First-principles data

r²SCAN+rVV10 gives Sr$_2$MnScSe$_5$ (space group Cmc2$_1$, no. 36) a Sr-4d N(E$_F$) per eV per Sr atom of 0.027, a Mn-3d N(E$_F$) per eV per Mn atom of 0.39, a Sc-3d N(E$_F$) per eV per Sc atom of 0.050 and a Se-4p N(E$_F$) per eV per Se atom of 0.29.
r2SCAN meta-GGA predicts that Ba$_2$Au$_7$Zn (space group P$\bar{4}$m2, no. 115) has a Ba-5d N(E$_F$) per eV per Ba atom of 0.42, an Au-5d N(E$_F$) per eV per Au atom of 0.062 and a Zn-3d N(E$_F$) per eV per Zn atom of 0.004.
r²SCAN+rVV10 predicts that ordered SnTe$_{0.75}$Se$_{0.25}$ (space group Cmmm, no. 65) has a Sn-5s N(E$_F$) per eV per Sn atom of 0.002, a Sn-5p N(E$_F$) per eV per Sn atom of 0.013, a Te-5s N(E$_F$) per eV per Te atom of 0.002, a Te-5p N(E$_F$) per eV per Te atom of 0.003 and a Se-4p N(E$_F$) per eV per Se atom of 0.004.
r2SCAN meta-GGA predicts that Nb4MoMn (space group P4/mmm) has a Nb-4d N(E$_F$) per eV per Nb atom of 0.51, a Mo-4d N(E$_F$) per eV per Mo atom of 0.42 and a Mn-3d N(E$_F$) per eV per Mn atom of 0.47.
r2SCAN meta-GGA predicts that Sc$_5$SnSi$_2$ (space group I4/mcm, no. 140) has a Sc-3d N(E$_F$) per eV per Sc atom of 1.27, a Sn-5s N(E$_F$) per eV per Sn atom of 0.010, a Sn-5p N(E$_F$) per eV per Sn atom of 0.096 and a Si-3p N(E$_F$) per eV per Si atom of 0.15.
r2SCAN meta-GGA gives Ti$_8$CuBi$_2$ (space group C2/m, no. 12) a Ti-3d N(E$_F$) per eV per Ti atom of 0.82, a Cu-3d N(E$_F$) per eV per Cu atom of 0.052, a Bi-6s N(E$_F$) per eV per Bi atom of 0.008 and a Bi-6p N(E$_F$) per eV per Bi atom of 0.079.
r2SCAN meta-GGA gives SrNi2Si3 (space group Cmcm) a Sr-4d N(E$_F$) per eV per Sr atom of 0.16, a Ni-3d N(E$_F$) per eV per Ni atom of 0.19 and a Si-3p N(E$_F$) per eV per Si atom of 0.16.
r2SCAN meta-GGA predicts that Sc3MnNi8 (space group R3m) has a Sc-3d N(E$_F$) per eV per Sc atom of 0.38, a Mn-3d N(E$_F$) per eV per Mn atom of 0.27 and a Ni-3d N(E$_F$) per eV per Ni atom of 0.55.
r2SCAN meta-GGA gives ScRh$_3$Zn$_2$ (space group P$\bar{3}$m1, no. 164) a Sc-3d N(E$_F$) per eV per Sc atom of 0.21, a Rh-4d N(E$_F$) per eV per Rh atom of 0.50 and a Zn-3d N(E$_F$) per eV per Zn atom of 0.015.
r2SCAN meta-GGA predicts that Ca2MgIn (space group Fm-3m) has a Ca-3d N(E$_F$) per eV per Ca atom of 0.44, an In-5s N(E$_F$) per eV per In atom of 0.011 and an In-5p N(E$_F$) per eV per In atom of 0.54.
r²SCAN+rVV10 predicts that LaGaBi$_2$ (space group P4/mmm, no. 123) has a La-5d N(E$_F$) per eV per La atom of 0.50, a La-4f N(E$_F$) per eV per La atom of 0.19, a Ga-4s N(E$_F$) per eV per Ga atom of 0.10, a Ga-4p N(E$_F$) per eV per Ga atom of 0.43, a Bi-6s N(E$_F$) per eV per Bi atom of 0.047 and a Bi-6p N(E$_F$) per eV per Bi atom of 0.43.
r2SCAN meta-GGA predicts that Nb14PtSn (space group Cmmm) has a Nb-4d N(E$_F$) per eV per Nb atom of 0.85, a Pt-5d N(E$_F$) per eV per Pt atom of 0.34, a Sn-5s N(E$_F$) per eV per Sn atom of 0.041 and a Sn-5p N(E$_F$) per eV per Sn atom of 0.26.